Relaxed structures from a DFT study of Mg on In's site next to O on P's site in InP (F-43m)

They can include metastable forms and reference structures, such as a clean host or a free molecule. Learned potentials proposed many of the starting structures, and made any amorphous part.

A periodic cell (In127MgOP127), relaxed in r2SCAN:
256
Lattice="-11.8135 11.8135 11.8135 11.8135 -11.8135 11.8135 11.8135 11.8135 -11.8135" pbc="T T T"
In 8.974 11.936 -8.974
P 10.362 10.394 -7.458
P 13.288 7.384 -7.384
P 7.44 13.309 -7.441
In 8.87 8.905 -5.958
In 5.914 5.916 -5.914
In 11.815 5.908 -5.91
In 5.944 11.814 -5.945
P 10.334 7.412 -4.46
P 4.456 13.288 -4.457
P 7.382 4.434 -4.434
P 13.293 4.431 -4.427
P 4.434 7.387 -4.434
P 7.396 10.345 -4.443
In 11.811 2.955 -2.954
In 2.958 5.902 -2.958
In 8.86 5.924 -2.973
In 5.913 8.864 -2.963
In 11.814 8.859 -2.957
In 2.968 11.814 -2.968
In 17.771 2.943 -2.909
In 14.777 5.9 -2.949
In 8.862 11.816 -2.947
In 5.901 14.769 -2.949
In 2.938 17.742 -2.938
P 7.38 1.477 -1.477
P 4.429 4.429 -1.475
P 10.333 4.441 -1.488
P 16.256 4.417 -1.468
P 1.478 7.378 -1.478
P 7.382 7.386 -1.48
P 13.294 7.379 -1.479
P 4.433 10.334 -1.481
P 10.338 10.335 -1.474
P 1.487 13.289 -1.487
P 7.381 13.291 -1.474
P 4.423 16.251 -1.478
P 1.464 19.221 -1.464
P 1.361 1.432 -1.362
P 19.271 1.451 -1.419
In 2.934 2.916 -0.052
In 5.896 0.003 0.003
In 8.858 2.956 -0.007
In 14.761 2.951 0.003
In 0.001 5.905 -0.002
In 5.905 5.903 -0.002
In 11.81 5.908 -0.002
In 2.953 8.857 -0.001
In 8.858 8.859 0.002
In 0.004 11.818 -0.004
In 5.905 11.811 0.003
In 2.952 14.77 0
In -0.003 17.73 0.003
Mg -0.278 0.277 0.278
P 1.361 -1.362 1.432
P 7.38 -1.477 1.477
P 19.271 -1.42 1.451
O -1.497 1.496 1.496
P 4.414 1.474 1.475
P 10.335 1.477 1.477
P 16.243 1.476 1.476
P 1.419 4.355 1.451
P 7.383 4.429 1.477
P 13.287 4.432 1.478
P -1.476 7.383 1.476
P 4.401 7.353 1.479
P 10.336 7.383 1.478
P 1.478 10.339 1.475
P 7.372 10.325 1.481
P -1.477 13.292 1.477
P 4.43 13.292 1.477
P 1.477 16.246 1.477
P -1.475 19.212 1.475
In -0.123 2.839 2.839
In 17.771 -2.909 2.943
In 2.934 -0.052 2.916
In 5.9 2.939 2.939
In 2.908 5.855 2.943
In -2.94 17.726 2.939
In 0.051 20.692 2.916
In 11.811 -2.955 2.955
In 8.859 -0.007 2.956
In 14.761 0.003 2.951
In 11.807 2.958 2.959
In 17.706 2.958 2.958
In -2.958 5.921 2.958
In 8.859 5.905 2.955
In 14.762 5.911 2.956
In 5.889 8.841 2.953
In -0.003 8.866 2.951
In 11.813 8.861 2.957
In -2.959 11.819 2.959
In 2.954 11.815 2.955
In 8.857 11.807 2.955
In 0.006 14.768 2.956
In 5.908 14.769 2.954
In 2.957 17.726 2.952
P 7.382 -4.434 4.434
P 13.293 -4.427 4.431
P 4.429 -1.475 4.43
P 10.333 -1.488 4.441
P 16.256 -1.468 4.417
P 1.419 1.451 4.356
P 7.383 1.477 4.429
P 13.287 1.478 4.432
P -1.496 4.372 4.373
P 4.419 4.417 4.417
P 10.341 4.442 4.443
P 16.241 4.434 4.434
P -4.434 7.386 4.434
P 1.468 7.371 4.417
P 7.379 7.379 4.432
P 13.291 7.39 4.438
P -1.478 10.339 4.432
P 4.426 10.333 4.431
P 10.336 10.336 4.433
P -4.443 13.286 4.443
P 1.487 13.294 4.441
P 7.384 13.29 4.43
P -1.477 16.243 4.429
P 4.434 16.245 4.434
P -4.417 19.207 4.417
In 5.914 -5.915 5.916
In 11.815 -5.91 5.908
In 2.958 -2.959 5.902
In 8.86 -2.973 5.924
In 14.776 -2.949 5.9
In 0.001 -0.002 5.905
In 5.905 -0.002 5.903
In 11.81 -0.002 5.908
In 2.908 2.943 5.856
In -2.958 2.958 5.921
In 8.859 2.955 5.905
In 14.762 2.956 5.912
In -5.915 5.914 5.915
In -0.001 5.868 5.869
In 5.897 5.899 5.899
In 11.809 5.93 5.93
In 2.949 8.85 5.9
In -2.957 8.865 5.912
In 8.861 8.855 5.913
In -5.93 11.818 5.93
In 0.002 11.816 5.908
In 5.91 11.811 5.908
In -2.956 14.767 5.905
In 2.972 14.767 5.924
P 13.288 -7.384 7.384
P 10.334 -4.461 7.412
P 4.434 -4.435 7.387
P 1.478 -1.478 7.378
P 7.382 -1.48 7.387
P 13.294 -1.479 7.38
P -1.476 1.475 7.384
P 4.401 1.479 7.353
P 10.336 1.478 7.383
P -4.434 4.434 7.386
P 1.468 4.416 7.371
P 7.379 4.431 7.379
P 13.291 4.438 7.39
P -7.39 7.39 7.39
P -1.475 7.357 7.357
P 4.426 7.379 7.379
P 10.346 7.418 7.419
P -4.438 10.335 7.39
P 1.478 10.332 7.38
P 7.383 10.338 7.384
P -7.419 13.28 7.419
P -1.479 13.29 7.383
P 4.46 13.293 7.412
In 5.889 2.953 8.841
In -0.001 8.845 8.845
In 8.87 -5.958 8.905
In 5.913 -2.964 8.864
In 11.814 -2.957 8.86
In 2.953 -0.002 8.857
In 8.858 0.002 8.859
In -0.003 2.95 8.866
In 11.813 2.957 8.861
In -2.957 5.911 8.865
In 2.949 5.9 8.85
In 8.861 5.913 8.856
In -5.929 8.875 8.875
In 5.911 8.855 8.855
In 11.78 8.938 8.938
In -8.939 11.846 8.938
In -2.957 11.813 8.861
In 2.956 11.812 8.86
In 8.897 11.762 8.879
In -5.914 14.765 8.856
P 7.396 -4.443 10.345
P 4.433 -1.481 10.335
P 10.338 -1.475 10.335
P 1.478 1.474 10.339
P 7.372 1.48 10.326
P -1.478 4.432 10.34
P 4.426 4.431 10.333
P 10.336 4.433 10.336
P -4.438 7.39 10.336
P 1.478 7.379 10.332
P 7.383 7.384 10.338
P -7.408 10.349 10.349
P -1.476 10.326 10.326
P 4.435 10.335 10.335
P 1.474 13.288 10.335
P 10.362 -7.458 10.394
P 10.381 10.451 10.452
In 5.945 -5.945 11.815
In 2.968 -2.969 11.814
In 8.862 -2.948 11.816
In 0.004 -0.005 11.818
In 5.905 0.003 11.811
In -2.959 2.958 11.819
In 2.954 2.955 11.816
In 8.857 2.954 11.807
In -5.93 5.93 11.818
In 0.002 5.908 11.817
In 5.91 5.908 11.811
In -8.939 8.938 11.846
In -2.957 8.861 11.813
In 2.956 8.859 11.812
In 8.897 8.878 11.762
In -0.005 11.809 11.809
In 5.908 11.812 11.812
In 8.974 -8.975 11.937
P 7.441 -7.441 13.31
P 4.456 -4.457 13.289
P 1.487 -1.487 13.289
P 7.381 -1.474 13.292
P -1.477 1.476 13.292
P 4.43 1.477 13.292
P -4.443 4.442 13.286
P 1.487 4.441 13.294
P 7.384 4.43 13.29
P -7.419 7.419 13.28
P -1.479 7.383 13.29
P 4.46 7.412 13.293
P 1.474 10.335 13.288
In 5.902 -2.949 14.77
In 2.952 0 14.77
In 0.006 2.956 14.768
In 5.908 2.954 14.769
In -2.956 5.905 14.767
In 2.972 5.924 14.767
In -5.913 8.856 14.766
P 1.477 1.477 16.246
P -1.477 4.429 16.243
P 4.434 4.434 16.245
P 4.423 -1.478 16.252
In 2.938 -2.939 17.742
In -0.003 0.003 17.731
In -2.94 2.939 17.726
In 2.957 2.952 17.727
P 1.464 -1.465 19.221
P -1.475 1.474 19.212
P -4.417 4.417 19.207
In 0.051 2.916 20.692
